Calculated properties

KTl3Br4 (Cmmm, No. 65) was studied in r2SCAN+rVV10, where its atomic volume equals 35.8 Å^3/atom.

NaLiInF5 (C2/c, No. 15) was studied in r²SCAN, where its atomic volume equals 13.6 Å^3/atom.

BaAu3Ga4 (P4/mmm, No. 123) was studied in r²SCAN, where its atomic volume equals 21.5 Å^3/atom.

FrRb2At3 (P-3m1, No. 164) was studied in r2SCAN+rVV10, where its atomic volume equals 55.6 Å^3/atom.

Within r²SCAN, MnGa2Se3S (P1) is found to have an atomic volume of 24.4 Å^3/atom.

Within r2SCAN+rVV10, Cs4Hg2ZnBi2 (C2/m, No. 12) is found to have an atomic volume of 44.3 Å^3/atom.

MnPd4CuGa2 (P4/mmm, No. 123) was studied in r²SCAN, where its atomic volume equals 14.2 Å^3/atom.

Fe3CoGa (Cm) was studied in r²SCAN, where its atomic volume equals 12.0 Å^3/atom.